{"compound": "CoNi2Si6", "space_group": "P-3m1", "system": "(10-10) surface, 13.2 Å film", "method": "DFT-PBE", "remark": "doubtful", "near-Fermi-level density of states (DOS, window half-width ≈ 0.2 eV) [states/eV per atom]": 0.289}
{"compound": "CdZnS2", "space_group": "R3m", "method": "HSE06@PBE", "calculated lowest direct band-gap energy E_dir [eV]": 2.235}
{"compound": "(100) As1 B3 N2 surface", "space_group": "C2/m, no. 12", "system": "film 10.8 angstroms in thickness", "method": "DFT-PBE", "surface energy γ [J/m^2]": 0.16}
{"compound": "orthorhombic MgSiN2", "method": "DFT-r2SCAN", "calculated bandgap [eV]": 4.75, "observed": "band gap = 5.6 eV (X-ray emission and absorption)"}
{"compound": "Cd2Sn2AsP3", "space_group": "C2", "method": "DFT-r2SCAN", "calculated maximum gap around the Fermi energy [eV]": 0.567, "calculated energy gap between occupied and unoccupied states [eV]": 0.567}
{"compound": "K2TaNbO6", "space_group": "P4mm", "method": "MACE-MPA-0 (machine-learned potential)", "E_form [eV atom⁻¹]": -2.71}
{"compound": "Ge1 Hf2 Ni2 Si1", "space_group": "P-4m2, no. 115", "method": "DFT-r2SCAN", "remark": "doubtful: it includes the strain energy of another functional's geometry", "mixing energy relative to HfNiSi and HfNiGe in the F-43m structure [meV atom⁻¹]": -0.225}
{"compound": "Mo2 S1 Se1 Te6 W2", "space_group": "Cm, no. 8", "method": "optB88-vdW", "calculated bandgap [eV]": 0.26}